First-principles data

1. α-cristobalite SiO₂(101) surface with 4.9 single silanols/nm², etch step (*O)2(*S)SiF + HF(g) + NH3(g) → (*O)2SiF2 + *SH + NH3(g) (HF breaking the Si-S back bond, with NH3 as the proton's relay; S in place of one of the site's O neighbours), 1.63 nm² cell: HSE06-D3(BJ)//r2SCAN+rVV10 with a ωB97M-V cluster correction (remark: r2SCAN+rVV10 missed its lab check on barriers; a proton is already shared or passed in the adsorbed state) activation energy E_a with respect to the adsorbed reactant state 1.14 eV, effective activation energy E_a,eff (largest rise from any state to any subsequent state, desorption included) 1.43 eV